{"formula": "SnRhTe", "sg": "#14", "case": "at 1.5 GPa", "xc": "HSE06 hybrid DFT", "theoretical band gap [eV]": 0.56}
{"formula": "ZrAu2Al", "sg": "Fm-3m", "xc": "HSE06 hybrid DFT", "theoretical band gap [eV]": 0.00}
{"formula": "YLu3Cu4C4", "sg": "Cmmm", "xc": "r2SCAN meta-GGA", "theoretical band gap [eV]": 0.00}
{"formula": "In2Cu2NiAuTi2", "sg": "#115", "xc": "HSE12s+SOC", "theoretical band gap [eV]": 0.00}
{"formula": "elemental iodine (I)", "sg": "#139", "xc": "HSE06+D3(BJ)", "theoretical band gap [eV]": 0.00, "experiment": "I (phase not stated): band gap 1.3 eV (approximate)"}
{"formula": "CrAlZr6O2", "sg": "#38", "case": "at 8 GPa", "xc": "HSE06 hybrid DFT", "theoretical band gap [eV]": 0.00}
{"formula": "high-temperature tetragonal NiLa2O4", "xc": "GAM", "theoretical band gap [eV]": 0.58, "experiment": "band gap 4.0 eV (K2NiF4 type)"}
{"formula": "Ba4O3", "sg": "#166", "case": "at 4 GPa", "xc": "HSE06 hybrid DFT", "theoretical band gap [eV]": 0.00}
{"formula": "Sb4GaAs5", "sg": "I-4", "xc": "DFT-LDA", "theoretical band gap [eV]": 0.00}
{"formula": "NbTa4CrC6", "sg": "#10", "xc": "DFT-LDA", "theoretical band gap [eV]": 0.00}
{"formula": "C14H4S12", "sg": "#2", "case": "at 6 GPa", "xc": "HSE06+D3", "theoretical band gap [eV]": 1.47}
{"formula": "GaAl2PAs2", "sg": "#44", "case": "[100]–[001] shear strain: +6.75%", "xc": "DFT (PBEsol)", "theoretical band gap [eV]": 0.93}